{"compound": "Ba2 Ho1 O6 Re1", "space_group": "Fm-3m", "method": "r2SCAN meta-GGA", "enthalpy of formation [eV per atom]": -2.95}
{"compound": "Cu3 Li4 Mn1 O8", "space_group": "R-3m", "method": "r2SCAN+U", "enthalpy of formation [eV per atom]": -1.56}
{"compound": "In1 Na3 Sc2 Se6", "space_group": "C2/m", "method": "r2SCAN meta-GGA", "enthalpy of formation [eV per atom]": -1.55}
{"compound": "Sb3 Ti4", "space_group": "I-43d", "method": "r2SCAN meta-GGA", "enthalpy of formation [eV per atom]": -0.54}
{"compound": "Al3 Fe1 Si2 Ti3", "space_group": "P-62m", "method": "r2SCAN meta-GGA", "enthalpy of formation [eV per atom]": -0.48}
{"compound": "Ba1 Pt4 Sn4", "space_group": "P42/n", "method": "r2SCAN meta-GGA", "enthalpy of formation [eV per atom]": -0.68}
{"compound": "Cl6 Na2 Pa1", "space_group": "P42/mnm", "method": "r2SCAN+rVV10", "enthalpy of formation [eV per atom]": -2.23}
{"compound": "Cd1 Cl6 Mg1 Pb1", "space_group": "P-31c", "method": "r2SCAN+rVV10", "enthalpy of formation [eV per atom]": -1.68}
{"compound": "Li2 Mg1 O4 V1", "space_group": "P2/m", "method": "r2SCAN+U", "enthalpy of formation [eV per atom]": -2.59}
{"compound": "Li2AlVO4", "space_group": "P-1", "method": "r2SCAN+U", "enthalpy of formation [eV per atom]": -2.74}
{"compound": "Ge1 Pd7", "space_group": "Fm-3m", "method": "r2SCAN meta-GGA", "enthalpy of formation [eV per atom]": -0.18}
{"compound": "Cu1 Pd1 Pt6", "space_group": "P4/mmm", "method": "r2SCAN meta-GGA", "enthalpy of formation [eV per atom]": -0.09}